Relaxed structures from a DFT study of atomic Ta adsorbed on Al-terminated Al3Ta(110) precovered with 17.2 Al per nm²

They can include metastable forms and reference structures, such as a clean host or a free molecule. Learned potentials proposed many of the starting structures, and made any amorphous part.

A slab (Al90Ta19), relaxed in rev-vdW-DF2 with the first 48 atoms held:
109
Lattice="10.8783 0 0 -2.7196 12.8247 0 0 0 25" pbc="T T F"
Al 1.36 2.138 6
Al 4.079 2.138 6
Al 6.799 2.138 6
Al 9.518 2.138 6
Al -1.36 6.412 6
Al 1.36 6.412 6
Al 4.079 6.412 6
Al 6.799 6.412 6
Al -1.36 10.687 6
Al 1.36 10.687 6
Al 4.079 10.687 6
Al 6.799 10.687 6
Al 0 0 7.36
Ta 2.72 0 7.36
Al 5.439 0 7.36
Ta 8.159 0 7.36
Ta 0 4.275 7.36
Al 2.72 4.275 7.36
Ta 5.439 4.275 7.36
Al 8.159 4.275 7.36
Al 0 8.55 7.36
Ta 2.72 8.55 7.36
Al 5.439 8.55 7.36
Ta 8.159 8.55 7.36
Al 1.36 2.138 8.72
Al 4.079 2.138 8.72
Al 6.799 2.138 8.72
Al 9.518 2.138 8.72
Al -1.36 6.412 8.72
Al 1.36 6.412 8.72
Al 4.079 6.412 8.72
Al 6.799 6.412 8.72
Al -1.36 10.687 8.72
Al 1.36 10.687 8.72
Al 4.079 10.687 8.72
Al 6.799 10.687 8.72
Ta 0 0 10.079
Al 2.72 0 10.079
Ta 5.439 0 10.079
Al 8.159 0 10.079
Al 0 4.275 10.079
Ta 2.72 4.275 10.079
Al 5.439 4.275 10.079
Ta 8.159 4.275 10.079
Ta 0 8.55 10.079
Al 2.72 8.55 10.079
Ta 5.439 8.55 10.079
Al 8.159 8.55 10.079
Al 1.366 2.135 11.417
Al 4.08 2.135 11.439
Al 6.802 2.137 11.436
Al 9.519 2.132 11.438
Al -1.359 6.419 11.438
Al 1.363 6.416 11.418
Al 4.078 6.413 11.436
Al 6.804 6.412 11.435
Al -1.361 10.688 11.443
Al 1.361 10.691 11.446
Al 4.078 10.686 11.441
Al 6.795 10.683 11.436
Ta 0.028 4.276 12.733
Ta 5.437 4.275 12.748
Ta 2.713 8.551 12.768
Ta 8.152 8.553 12.752
Ta -0.003 12.821 12.773
Ta 5.43 12.82 12.751
Al 5.441 0.001 12.941
Al 5.437 8.542 12.934
Al -0.011 8.577 12.905
Al 8.146 12.802 12.902
Al 2.731 4.274 12.953
Al 8.172 4.273 12.97
Al 1.359 2.057 14.094
Al 1.36 6.491 14.095
Al 6.824 2.144 14.153
Al 9.515 2.1 14.169
Al 4.087 2.15 14.176
Al -1.363 6.449 14.167
Al 4.088 6.399 14.17
Al 6.821 6.404 14.154
Al -1.384 10.695 14.192
Al 1.341 10.695 14.201
Al 4.057 10.668 14.182
Al 6.77 10.68 14.168
Al 0.325 4.27 15.337
Al 5.474 4.263 15.543
Al 2.63 0.017 15.647
Al 2.631 8.532 15.626
Al 8.036 8.571 15.587
Al 5.307 12.794 15.57
Al -0.111 8.666 15.797
Al 8.047 12.712 15.787
Al 5.32 8.528 15.896
Al 2.589 12.812 15.917
Al 8.371 4.275 16.011
Al 1.179 2.09 16.933
Al 4.008 2.233 16.944
Al 4.008 6.301 16.931
Al 1.187 6.444 16.925
Al 9.351 1.961 17.033
Al 6.671 2.117 16.956
Al 6.675 6.403 16.962
Al 9.357 6.586 17.043
Al -1.447 10.699 17.017
Al 1.282 10.678 17.022
Al 3.999 10.684 17.012
Al 6.709 10.659 17.008
Ta -0.285 4.268 17.78
Al 2.447 4.263 17.767

A slab (Al90Ta19), relaxed in rev-vdW-DF2 with the first 48 atoms held:
109
Lattice="10.8783 0 0 -2.7196 12.8247 0 0 0 25" pbc="T T F"
Al 1.36 2.138 6
Al 4.079 2.138 6
Al 6.799 2.138 6
Al 9.518 2.138 6
Al -1.36 6.412 6
Al 1.36 6.412 6
Al 4.079 6.412 6
Al 6.799 6.412 6
Al -1.36 10.687 6
Al 1.36 10.687 6
Al 4.079 10.687 6
Al 6.799 10.687 6
Al 0 0 7.36
Ta 2.72 0 7.36
Al 5.439 0 7.36
Ta 8.159 0 7.36
Ta 0 4.275 7.36
Al 2.72 4.275 7.36
Ta 5.439 4.275 7.36
Al 8.159 4.275 7.36
Al 0 8.55 7.36
Ta 2.72 8.55 7.36
Al 5.439 8.55 7.36
Ta 8.159 8.55 7.36
Al 1.36 2.138 8.72
Al 4.079 2.138 8.72
Al 6.799 2.138 8.72
Al 9.518 2.138 8.72
Al -1.36 6.412 8.72
Al 1.36 6.412 8.72
Al 4.079 6.412 8.72
Al 6.799 6.412 8.72
Al -1.36 10.687 8.72
Al 1.36 10.687 8.72
Al 4.079 10.687 8.72
Al 6.799 10.687 8.72
Ta 0 0 10.079
Al 2.72 0 10.079
Ta 5.439 0 10.079
Al 8.159 0 10.079
Al 0 4.275 10.079
Ta 2.72 4.275 10.079
Al 5.439 4.275 10.079
Ta 8.159 4.275 10.079
Ta 0 8.55 10.079
Al 2.72 8.55 10.079
Ta 5.439 8.55 10.079
Al 8.159 8.55 10.079
Al 1.36 2.138 11.449
Al 4.079 2.136 11.447
Al 6.795 2.134 11.431
Al 9.521 2.133 11.432
Al -1.356 6.416 11.431
Al 1.36 6.413 11.448
Al 4.08 6.412 11.448
Al 6.797 6.417 11.432
Al -1.36 10.688 11.422
Al 1.359 10.687 11.417
Al 4.079 10.686 11.422
Al 6.799 10.688 11.424
Ta 2.721 8.565 12.709
Ta 8.157 8.571 12.724
Ta -0.003 12.809 12.709
Ta 5.44 12.804 12.724
Ta -0.026 4.279 12.868
Ta 5.468 4.271 12.869
Al 8.161 4.275 12.906
Al 0.008 8.626 12.9
Al 5.432 8.626 12.899
Al 2.711 12.748 12.899
Al 8.165 12.75 12.899
Al 2.721 4.275 12.997
Al 6.781 1.933 14.12
Al 9.532 1.94 14.125
Al -1.345 6.613 14.12
Al 6.782 6.613 14.125
Al 1.342 1.966 14.167
Al 4.096 1.967 14.164
Al 1.34 6.581 14.166
Al 4.094 6.585 14.166
Al -1.36 10.69 14.168
Al 1.36 10.687 14.158
Al 4.079 10.685 14.167
Al 6.798 10.687 14.175
Al 6.762 4.27 15.401
Al 9.579 4.279 15.409
Al 1.385 4.273 15.526
Al 4.079 4.277 15.517
Al 2.719 8.611 15.559
Al 8.156 8.616 15.602
Al 0 12.763 15.559
Al 5.442 12.759 15.602
Al -0.008 8.576 15.833
Al 5.443 8.583 15.841
Al 2.727 12.799 15.838
Al 8.154 12.79 15.835
Al 1.403 2.003 17.012
Al 4.039 2.012 17.019
Al 6.772 2.032 17.009
Al 9.554 2.036 17.008
Al -1.338 6.524 17.009
Al 1.394 6.542 17.02
Al 4.03 6.541 17.012
Al 6.757 6.507 17.008
Al -1.358 10.699 16.987
Al 1.359 10.687 16.98
Al 4.076 10.675 16.986
Al 6.798 10.688 16.993
Ta 8.162 4.275 17.593

A slab (Al90Ta19), relaxed in rev-vdW-DF2 with the first 48 atoms held:
109
Lattice="10.8783 0 0 -2.7196 12.8247 0 0 0 25" pbc="T T F"
Al 1.36 2.138 6
Al 4.079 2.138 6
Al 6.799 2.138 6
Al 9.518 2.138 6
Al -1.36 6.412 6
Al 1.36 6.412 6
Al 4.079 6.412 6
Al 6.799 6.412 6
Al -1.36 10.687 6
Al 1.36 10.687 6
Al 4.079 10.687 6
Al 6.799 10.687 6
Al 0 0 7.36
Ta 2.72 0 7.36
Al 5.439 0 7.36
Ta 8.159 0 7.36
Ta 0 4.275 7.36
Al 2.72 4.275 7.36
Ta 5.439 4.275 7.36
Al 8.159 4.275 7.36
Al 0 8.55 7.36
Ta 2.72 8.55 7.36
Al 5.439 8.55 7.36
Ta 8.159 8.55 7.36
Al 1.36 2.138 8.72
Al 4.079 2.138 8.72
Al 6.799 2.138 8.72
Al 9.518 2.138 8.72
Al -1.36 6.412 8.72
Al 1.36 6.412 8.72
Al 4.079 6.412 8.72
Al 6.799 6.412 8.72
Al -1.36 10.687 8.72
Al 1.36 10.687 8.72
Al 4.079 10.687 8.72
Al 6.799 10.687 8.72
Ta 0 0 10.079
Al 2.72 0 10.079
Ta 5.439 0 10.079
Al 8.159 0 10.079
Al 0 4.275 10.079
Ta 2.72 4.275 10.079
Al 5.439 4.275 10.079
Ta 8.159 4.275 10.079
Ta 0 8.55 10.079
Al 2.72 8.55 10.079
Ta 5.439 8.55 10.079
Al 8.159 8.55 10.079
Al 1.359 2.137 11.433
Al 4.074 2.147 11.435
Al 6.787 2.131 11.439
Al 9.51 2.135 11.437
Al -1.354 6.399 11.404
Al 4.076 6.412 11.441
Al -1.357 10.7 11.401
Al 4.079 10.689 11.441
Al 1.377 6.401 11.464
Al 6.808 6.41 11.46
Al 1.379 10.695 11.463
Al 6.806 10.693 11.467
Ta 2.726 0.007 12.746
Ta 0 4.257 12.743
Ta 2.735 8.549 12.748
Ta 8.196 8.549 12.74
Ta 5.421 4.3 12.794
Al 0.031 8.544 12.79
Al 5.45 8.556 12.837
Ta 5.421 12.814 12.784
Al -0.003 0.049 12.918
Al 8.152 4.242 12.922
Al 5.436 0.017 12.984
Al 2.715 4.248 12.982
Al -1.333 10.755 14.044
Al -1.343 6.336 14.054
Al 1.325 2.126 14.176
Al 4.056 2.114 14.156
Al 6.755 2.156 14.168
Al 9.459 2.154 14.181
Al 4.071 6.441 14.179
Al 6.811 6.417 14.238
Al 4.072 10.669 14.179
Al 1.365 6.381 14.261
Al 1.369 10.712 14.252
Al 6.815 10.727 14.26
Al -0.022 8.537 15.386
Al 8.228 8.568 15.419
Al 2.649 0.09 15.547
Al -0.058 4.174 15.52
Al 7.827 0.062 15.607
Al 5.072 4.204 15.604
Al 2.81 8.575 15.566
Al 5.505 8.554 15.56
Al 10.581 0.132 15.819
Al 7.801 4.271 15.855
Al 2.461 4.696 16.552
Al 2.465 12.37 16.554
Al 9.546 6.085 16.832
Al -1.468 10.975 16.773
Al 3.864 2.11 16.977
Al 6.545 2.113 16.985
Al 1.187 2.203 17.005
Al 9.292 2.183 17.015
Al 4.271 6.633 17.07
Al 4.353 10.498 17.063
Al 7.011 6.992 17.307
Al 1.236 7.108 17.316
Al 1.161 10.015 17.316
Al 6.988 9.807 17.537
Ta -1.341 8.541 17.699
